DFT results

F migration along O-Si⁴⁺-O in a-SiO2 (charge state -1, model E, site 31, Si-O-Si angles 120° and 120°) / HSE06 (CP2K, on relaxed structures, arrangements: 3, mesh: 1, test path: True) / migration energy 1.92 eV
As hopping along Se(for Si⁰)-Si¹⁺-O at a Si(110)/SiO2 interface, model A (entry 27: Si-Si 2.33 Å, Si-O-Si 143°) at -1.2% strain / r2SCAN (CP2K, relaxed, arrangements: 3, force limit: 0.015, spin orbit: False) / migration energy 1.98 eV